Simulation summary

When BeO2H2(001) with a TaNi2(112) overlayer is calculated with r2SCAN+rVV10, the shortest distance across is 2.11 Å and the interface dipole is 0.35 eV.

When ZrSe2(0001) with a ZrRu(110) overlayer is calculated with r2SCAN+rVV10, the shortest distance across is 2.46 Å and the interface dipole is -1.01 eV.

When Pnnm CuSe2(101) on Fd-3m Si(100) is calculated with r2SCAN+rVV10, the shortest distance across is 2.22 Å and the interface dipole is 0.55 eV.

When AgAlTe2(110) with a Fe(110) overlayer is calculated with r2SCAN+rVV10, the shortest distance across is 2.38 Å and the interface dipole is 0.46 eV.

When Fm-3m LuS(100) on I41/amd TaBO4(110) is calculated with r2SCAN+rVV10, the shortest distance across is 2.09 Å and the interface dipole is -2.33 eV.

We ran r2SCAN+rVV10 on Pm-3n Nb3Au(100) on I4/mmm Ba4As2O(001) and found that its shortest distance across is 2.86 Å and its interface dipole is 2.38 eV.

When F-43m SiC(110) on R3c BiAlO3(11-20) is calculated with r2SCAN+rVV10, the shortest distance across is 1.67 Å.

When rhombohedral MoS2(0001) with a Pd7Se4(110) overlayer is calculated with r2SCAN+rVV10, the shortest distance across is 2.40 Å and the interface dipole is -0.02 eV.

We ran r2SCAN+rVV10 on Fd-3m C(100) on I-42d MgSiAs2(001) and found that its shortest distance across is 1.90 Å.

When Ag2GeO3(011) with a MoP(10-11) overlayer is calculated with r2SCAN+rVV10, the shortest distance across is 2.09 Å and the interface dipole is -0.59 eV.

We ran r2SCAN+rVV10 on Fm-3m LaSe(100) on P21/c La2SiO5(010) and found that its shortest distance across is 2.42 Å and its interface dipole is 0.62 eV.

When Fm-3m NbN(100) on F-43m GaAs(110) is calculated with r2SCAN+rVV10, the shortest distance across is 2.65 Å and the interface dipole is -1.83 eV.